First-principles data

HSE06@PBE gives the (100) facet of gallium niobate in No. 119 (slab thickness = 3.8 Å) an E_vac − E_VBM of 9.1 eV.